YB<sub>6</sub> in Pm-3m, #221, at 5 GPa / PBE / density of states within about 0.2 eV of the Fermi energy: 0.118 states/eV per atom
Al<sub>2</sub>GaPN<sub>4</sub> in I-42m, #121 / PBEsol / density of states within about 0.2 eV of the Fermi energy: 0.163 states/eV per atom
VAlC<sub>2</sub> in R-3m, #166 / r2SCAN / density of states within about 0.2 eV of the Fermi energy: 0.216 states/eV per atom / Fermi velocity averaged over the Fermi surface: 5.673 10⁵ m/s / direction-averaged Drude plasma frequency: 4.591 eV / unscreened plasma energy in the basal plane: 4.833 eV / Drude plasma energy ħω_p along the c axis: 4.064 eV / direction-averaged ρλ: 14.17 10⁻¹⁶ Ω m²
WMo2 in P-3m1 / BLYP / density of states within about 0.2 eV of the Fermi energy: 0.610 states/eV per atom / Fermi velocity averaged over the Fermi surface: 7.139 10⁵ m/s
Ni3Sn-type AlLa<sub>3</sub> / PBE / density of states within about 0.2 eV of the Fermi energy: 1.131 states/eV per atom
AlTi<sub>2</sub>C MAX phase / LDA / density of states within about 0.2 eV of the Fermi energy: 0.331 states/eV per atom
rock-salt ZrC in Fm-3m, #225 / optB88-vdW / density of states within about 0.2 eV of the Fermi energy: 0.151 states/eV per atom / Fermi velocity averaged over the Fermi surface: 5.606 10⁵ m/s
hcp Cd / r2SCAN / density of states within about 0.2 eV of the Fermi energy: 0.222 states/eV per atom / Fermi velocity averaged over the Fermi surface: 13.96 10⁵ m/s / direction-averaged Drude plasma frequency: 7.913 eV / unscreened plasma energy in the basal plane: 7.683 eV / Drude plasma energy ħω_p along the c axis: 8.354 eV / direction-averaged ρλ: 12.57 10⁻¹⁶ Ω m²
Ti2MoAl5 in P4/mmm / r2SCAN (remark: doubtful: the average over energy may be far from the value at the Fermi level itself, and can even change the other way) / density of states within about 0.2 eV of the Fermi energy: 0.501 states/eV per atom
NbHfC<sub>2</sub> in P-6m2, #187 / PBE / density of states within about 0.2 eV of the Fermi energy: 0.677 states/eV per atom / Fermi velocity averaged over the Fermi surface: 3.074 10⁵ m/s
CsCl-type PdCa / PBEsol / density of states within about 0.2 eV of the Fermi energy: 0.386 states/eV per atom / Fermi velocity averaged over the Fermi surface: 6.427 10⁵ m/s / VRH shear modulus G: 20.95 GPa / Young's modulus (Voigt–Reuss–Hill average): 56.58 GPa / C11: 79.10 GPa / C12: 54.82 GPa
CrB-type NbB in Cmcm / PW91 / density of states within about 0.2 eV of the Fermi energy: 0.236 states/eV per atom / Fermi velocity averaged over the Fermi surface: 5.949 10⁵ m/s
InCu<sub>2</sub>Hf in Fm-3m, #225 / MS2 / density of states within about 0.2 eV of the Fermi energy: 0.309 states/eV per atom / Fermi velocity averaged over the Fermi surface: 7.601 10⁵ m/s
GaTi<sub>2</sub> in P6<sub>3</sub>/mmc, #194 / vdW-DF-C09 / density of states within about 0.2 eV of the Fermi energy: 1.158 states/eV per atom
Ni3C in P6322, on the lattice of Ni3N / LDA / density of states within about 0.2 eV of the Fermi energy: 0.647 states/eV per atom
Ag<sub>2</sub>Na in Fd-3m, #227 / PBEsol / density of states within about 0.2 eV of the Fermi energy: 0.270 states/eV per atom / direction-averaged Drude plasma frequency: 6.041 eV / direction-averaged ρλ: 13.69 10⁻¹⁶ Ω m²